First-principles data

Crystal; Symmetry; Method; Result
Ca3YAu4Li4; Cm; r2SCAN; "average bond length from Ca to its 12 closest atoms 3.235 Å; average bond length from Y to its 12 closest atoms 3.221 Å"
Ca₅MgLa₄; P2/m, monoclinic; PBEsol; "average bond length from Ca to its 12 closest atoms 3.723 Å; average bond length from Mg to its 12 closest atoms 3.667 Å"